First-principles data

With SCAN+rVV10, we obtain for tetragonal AgCuZn2 (I-4m2, tetragonal) an electronic DOS in a window of about ±0.2 eV centered on the Fermi energy of 0.222 states/eV per atom and a Fermi velocity averaged over the Fermi surface of 12.48 10⁵ m/s.
Calculations on Co_{Fe} in α-iron disilicide (Co doping level: 12.5%) with GGA-PBEsol yield an electronic DOS in a window of about ±0.4 eV centered on the Fermi energy of 0.432 states/eV per atom, a spin polarization ratio near the Fermi energy of 5.59 % and a largest on-site spin moment of 0.226 μB.
With MS1, we obtain for a (0001)-oriented hexagonal potassium bismuthide surface (P6_3/mmc, hexagonal) (thickness t = 10.9 Å) an ionization potential of 2.38 eV.
Calculations on a (11-20)-oriented trigonal KCdSbCl6 surface (P312, trigonal) (thickness t = 6.8 Å) with r2SCAN meta-GGA yield an electron affinity (EA) of 3.41 eV.
With rVV10, we obtain for a 2D form of rhombohedral Li2OsCl6 (R-3, rhombohedral) (1-layer-thick film) a computed VBM–CBM gap of 0.00 eV.
With r2SCAN meta-GGA, we obtain for a (11-20)-oriented hexagonal CaIn2 surface (P6_3/mmc, hexagonal) (thickness t = 9.7 Å) an average nearest-neighbor distance ⟨d_NN⟩ of 3.059 Å, a distance between the top and bottom atomic planes of the slab of 7.747 Å and a minimum nearest-neighbour distance of 2.949 Å.
With MACE-MPA-0 (machine-learned potential), we obtain for a (010)-oriented monoclinic Co2Pt2NiAl surface (C2/m, monoclinic) (thickness t = 3.7 Å) a surface formation energy of 1.93 J/m².
With vdW-DF, we obtain for a (001)-oriented tetragonal V3Ni2 surface (I4/mmm, tetragonal) (thickness t = 9.5 Å) an electronic DOS in a window of about ±0.2 eV centered on the Fermi energy of 1.337 states/eV per atom.
With HSE06 hybrid DFT, we obtain for neutral Si_{As} in tetragonal ordered CdSn0.5Si0.5As2 (I-42m, tetragonal) (supercell of 32 atoms) an electronic DOS in a window of about ±0.4 eV centered on the Fermi energy of 0.163 states/eV per atom.
Calculations on monoclinic NaSeAsS (Cc, monoclinic) with DFT-LDA yield a computed widest band gap in the vicinity of the Fermi level of 1.044 eV and a computed ε(lowest unoccupied) − ε(highest occupied) of 1.044 eV.
With r2SCAN meta-GGA, we obtain for Cd2ZnHg5S2Te6 (Cm) (remark: doubtful: the gap is so narrow that the bands may be crossed or inverted) a computed VBM–CBM gap of 0.02 eV.
With HSEsol, we obtain for cubic La6In2O (Fm-3m, cubic) an electronic DOS in a window of about ±0.4 eV centered on the Fermi energy of 0.750 states/eV per atom.